Formula & Symmetry & Functional & B0 [GPa] \\
\hline
CaRuPdIn & F-43m & PET-OMat-S (machine-learned potential) & 96 \\
AgLaPt & P4/nmm & MACE-MPA-0 (machine-learned potential) & 77 \\